{"compound": "Ag2CuSn", "space_group": "P-6m2", "system": "keeping the Pd2CuSn lattice", "method": "r2SCAN meta-GGA", "D(E) averaged from about 0.2 eV below to about 0.2 eV above E_F [states/eV per atom]": 0.389}
{"compound": "Co2Ag2AlAs", "space_group": "P3m1", "system": "ε = +4.5% along [0001], all other strain components zero", "method": "DFT (PBE)", "D(E) averaged from about 0.2 eV below to about 0.2 eV above E_F [states/eV per atom]": 0.710, "energy difference ΔE with respect to the unstrained lattice [meV per atom]": 7.848, "σ_uniaxial (tensile > 0) [GPa]": 3.516}
{"compound": "Sn2Si2CGe3", "space_group": "R3m", "system": "at 3 GPa", "method": "SCAN", "D(E) averaged from about 0.2 eV below to about 0.2 eV above E_F [states/eV per atom]": 0.186}
{"compound": "Ta2WS6", "space_group": "Cm", "system": "+0.75% biaxial strain in the (001) plane", "method": "PBE+D3(BJ)", "D(E) averaged from about 0.2 eV below to about 0.2 eV above E_F [states/eV per atom]": 0.535, "energy difference ΔE with respect to the unstrained lattice [meV per atom]": 1.546, "direction-averaged in-plane stress σ_ip (positive for tension) [GPa]": 2.001}
{"compound": "NbReS4", "space_group": "P-6m2", "system": "at 0.5 GPa", "method": "rev-vdW-DF2", "D(E) averaged from about 0.2 eV below to about 0.2 eV above E_F [states/eV per atom]": 0.760}
{"compound": "rock-salt VN", "space_group": "Fm-3m", "method": "rSCAN", "D(E) averaged from about 0.2 eV below to about 0.2 eV above E_F [states/eV per atom]": 0.830, "average Fermi velocity [10⁵ m/s]": 4.319}
{"compound": "PbSi3C3Sn", "space_group": "P3m1", "system": "keeping the GeSi3C3Sn lattice", "method": "r2SCAN+rVV10", "D(E) averaged from about 0.2 eV below to about 0.2 eV above E_F [states/eV per atom]": 0.247}
{"compound": "Ga4Sb3P", "space_group": "P-43m", "system": "+1% biaxial strain in the (001) plane, other dimensions held", "method": "optB88-vdW", "D(E) averaged from about 0.2 eV below to about 0.2 eV above E_F [states/eV per atom]": 0.022}
{"compound": "MnPd", "space_group": "Pm-3m", "measured": "MnPd (P4/mmm): ordered moment = 4.4 μB (for Mn, neutron diffraction)", "method": "DFT (PBE)", "remark": "not the ground state", "D(E) averaged from about 0.2 eV below to about 0.2 eV above E_F [states/eV per atom]": 0.517, "average Fermi velocity [10⁵ m/s]": 6.459, "max. atomic spin moment m_s [μ_B]": 4.339}
{"compound": "Gd2SeP", "space_group": "R-3m", "system": "+1.5% equibiaxial strain in (0001), other strain components zero", "method": "DFT (PBEsol)", "remark": "doubtful", "D(E) averaged from about 0.2 eV below to about 0.2 eV above E_F [states/eV per atom]": 0.581}
{"compound": "Ti3Nb2Ru5", "space_group": "P2/m", "system": "-0.8% uniaxial strain along [100]", "method": "DFT (PBEsol)", "D(E) averaged from about 0.2 eV below to about 0.2 eV above E_F [states/eV per atom]": 0.679, "energy difference ΔE with respect to the unstrained lattice [meV per atom]": 0.897, "σ_uniaxial (tensile > 0) [GPa]": -2.128}
{"compound": "HgLi3", "space_group": "I4/mmm", "method": "vdW-DF-cx", "remark": "doubtful", "D(E) averaged from about 0.2 eV below to about 0.2 eV above E_F [states/eV per atom]": 0.408}